First-principles data

formula & space group & method & result \\
\hline
wolframite-type scandium orthotantalate & - & r2SCAN meta-GGA & calculated band gap E_g 4.64 eV \\
Ir1 Mo6 Si1 & #200 & DFT (PBE) & calculated band gap E_g 0.00 eV \\
Cu3 Li5 S4 & #215 & r2SCANh & magnetization M 0.00 μB per atom \\
Pd2In & Pnma & DFT (PBE) & calculated band gap E_g 0.00 eV \\
(H3O)Rb2(HSO4)(SO4)·H2O & #1 & r2SCAN meta-GGA & formation enthalpy -1.45 eV atom⁻¹ \\
Cr2Ir3B4 & Cmmm & r2SCAN meta-GGA & formation enthalpy -0.28 eV atom⁻¹ \\
La3 Sb1 Se3 & #17 & HSEsol & calculated smallest direct gap 0.41 eV; calculated E_g (with SOC) 0.21 eV; crystal density 6.76 g cm⁻³; decomposition energy (negative if stable) -4 meV/atom \\
Cr1 F6 V1 & #148 & r2SCAN meta-GGA & G 43 GPa; Young modulus 95 GPa \\